Simulation summary

At the rev-vdW-DF2//r2SCAN+rVV10 level, the etch step *WO + *O → WO2(g) (the W is an adatom, and takes O from the terrace) on W(110) with 8.0 O per nm² on its terrace (1.13 nm² cell) (remark: not checked against measurements) shows an overall reaction energy to the desorbed products of 5.15 eV, a reaction energy to the adsorbed products, before desorption of 0.10 eV, an energy change on desorption of the gaseous product of 5.04 eV, a reaction energy to the most stable adsorbed product state found of -0.13 eV and a negative of the adsorption energy of the gaseous product in its most stable adsorbed form found of 5.28 eV.
According to transition-state theory on r2SCAN+rVV10, the reaction O-H* + Mo(NtBu)2(NMe2)2 → O-Mo(NtBu)2(NMe2)* + HNMe2 (Mo(NtBu)2(NMe2)2 = bis(tert-butylimido)bis(dimethylamido)molybdenum) at a full inhibitor layer of acetylacetone (enol) (bound by Hacac + OH* → C5H7O2* + H2O; 3.6 per nm²), less one molecule per cell, on a-Al₂O₃ slab with 7.2 surface OH per nm² (A = 1.11 nm², P = 10 Pa) (remark: not checked against measurements; a lower path may exist; one patch of a glass that a learned potential made; the slab has a lower form; with estimated vibrations) has a log10(k_−1/s⁻¹) for the reverse step at 250 °C of 9.2 and a log10 of the reaction probability at 250 °C of -20.2.
At the ωB97M-V//ωB97X-D3(BJ) level, gaseous Ni(CO)2(NMe3) (name: dicarbonyl(trimethylamine)nickel) (remark: more diffuse functions might bind the anion more; the ion is at best metastable) shows a C 2p contribution to the orbital occupied by the extra electron at the optimized anion geometry of 58 %, an O 2p contribution to the orbital occupied by the extra electron at the optimized anion geometry of 19 %, an excess-electron MO fraction outside the free atoms' occupied AO shells (optimized anion) of 18 % and an RMS radius of the excess-electron orbital in the relaxed anion of 2.5 angstrom.
At the r2SCAN level, interstitial P in CuAl2 [I4/mcm] (most stable site, P next to 4 Al, P taken from PH3 with release of H2) (remark: not checked against measurements) shows a dissolution energy neglecting zero-point vibrations of 1.09 eV and a solution energy E_sol including zero-point energy of 0.91 eV.
At the PBEsol level, brookite TiO2 with 1 Al for Ti and 1 F for O in 8 formula units (lowest arrangement found, stress-free) (remark: the same calculation in r2SCAN+rVV10 missed its lab check; these methods wrongly put other TiO2 phases below rutile; the brookite cell's phonons weren't tested) shows an energy relative to rutile of -29.2 meV per formula unit.
At the PBEsol level, polar orthorhombic (Pca21) Hf0.5Zr0.5O2 with Be on 3.12% of the cation sites and compensating vacancies on 1.56% of the O sites (stress-free, one quasi-random Zr16Hf15BeO63 cell, single domain, axis 1 the long one and 3 along the polarization as counted from fluorite) (remark: not checked against measurements) shows an elastic tensor component C44 of 80 GPa, an elastic tensor component C55 of 76 GPa and an elastic tensor component C66 of 111 GPa.
At the rev-vdW-DF2 level, the reaction MoO2(NH3)Cl2* → MoO2(NH2)Cl2* + H* on Mo/N-terminated β-Mo2N(001) (remark: this method missed its lab check; only an estimate, as no saddle converged) shows an Ea from the adsorbed reactant of 2.04 eV.
At the r2SCAN level, diffusion of the Ge interstitial or interstitialcy along the Σ5 (310)[001] symmetric tilt grain boundary in diamond-cubic Si (charge 0) (remark: not checked against measurements) shows an E(segregated defect) − E(same defect in bulk Si) of -1.42 eV.